Formula; Space group; Method; Result
C13H16Br2Zr; P-1; r²SCAN+rVV10; "bulk-to-shear modulus ratio 1.94; longitudinal sound velocity v_L 2.94 km/s; transverse sound velocity 1.63 km/s; mean sound velocity v_m 1.81 km/s; Debye temperature θ_D 245 K; κ_min 0.71 W/mK"
C2 K1 La1 O6; C2/c; r²SCAN; "m*_DOS (electrons) 6.0 m_e; effective density of states at the conduction band edge at 300 K 3.7e+20 cm⁻³; energy separation to the next conduction band 0.08 eV; hole effective mass m_p* 5.3 m_e; DOS effective mass m*_DOS (holes) 5.5 m_e; effective density of states in the valence band at 300 K 3.2e+20 cm⁻³"
Co1 Pa1 Rb1 S3; Cmcm; r²SCAN; density of states at the Fermi level 0.21 per eV per atom
Mn1 Rh3 Ti2; P4/mmm; r²SCAN + spin-orbit coupling; "anisotropy constant K -1.00 MJ/m³; magnetic anisotropy ΔE -0.55 meV per magnetic atom; magnetic polarization J (spin only) 0.65 T"
Ca1 La1 Mn1 Nb1 O6; Pc; r²SCAN+U; avg. spin mag. moment per Mn (own + induced) 5 μ_B
Al1 La1 O3; P-1; r²SCAN; "Bader volume averaged over La sites 18.7 Å3; Bader volume averaged over Al sites 3.5 Å3; Bader volume averaged over O sites 15.7 Å3"
Al1 Co1 Mn1 Ru1; F-43m; r²SCAN; volume per atom 12.6 A^3/atom
RuGe2; C2/m; r²SCAN; "energy above the hull (EAH) 86 meV per atom; energy of cohesion 4.87 eV/atom; ρ_calc 8.50 g/cm3"
YRuAl5; P4/mmm; r²SCAN; "Bader volume averaged over Y sites 15.4 Å3; Bader volume averaged over Ru sites 38.2 Å3; Bader volume averaged over Al sites 14.6 Å3"
F6 P1 Rb1; R-3m; HSE06; theoretical band gap E_g 9.96 eV
Al1 Mg1; Pmma; r²SCAN; "energy width ΔE of the hyperbolic window 0.00 eV; mean imaginary part of the interband dielectric function from 800 to 2500 nm 55"
As4 Ba2 In2 Mg1; C2/m; r²SCAN+rVV10; "elastic stiffness constant C44 20.2 GPa; elastic stiffness constant C55 22.1 GPa; elastic stiffness constant C66 21.3 GPa; elastic stiffness constant C15 -2.5 GPa; elastic stiffness constant C25 2.6 GPa; elastic stiffness constant C35 2.7 GPa"